First-principles data

According to r²SCAN, Sr4MgPdSi2 (I4/mcm) has a relative excess of N(E) just below E$_F$ over N(E) just above of -57 % and an electronic density of states N(E) just above or just below E$_F$, whichever is smaller of 0.09 per eV per atom.
According to r²SCAN+rVV10, (AsF$_3$)(BF$_3$) (#4) has a density ρ of 2.98 g/cm³, an energy relative to competing phases of 7 meV/atom and a cohesive energy (E$_{coh}$) of 4.48 eV per atom.
According to r²SCAN, BaAgTe$_2$ (#14) has a formation energy from the elements of -1.10 eV per atom.
At the r²SCAN level, TcRu$_3$ (#25) shows an atomic volume of 13.7 A^3/atom.